Calculated properties

compound	case	functional	remark	Al-Cl distance in the transition state (breaking bond) [Å]	net Bader charge on the adsorbate in the transition state [e]	zero-point correction to the forward barrier [eV]
reaction AlCl₃* → AlCl₂* + Cl* on Al/Sc-terminated Al₃Sc(111) precovered with 3.0 (Cp) per nm²	2.03 nm² cell	rev-vdW-DF2	the saddle has no imaginary mode on a rigid slab; the surface itself rearranges; may include a further rebuilding of the surface	2.36	-1.15	-0.01